DFT results

Crystal; Space group; Case; Method; Remark; Substitution energy E_sub [eV]
Al₅Ti; C2/m; Ga_Al center (site 1 of 3), 1 in 30; r2SCAN+SOC; doubtful: it includes the strain energy of another functional's geometry; 0.16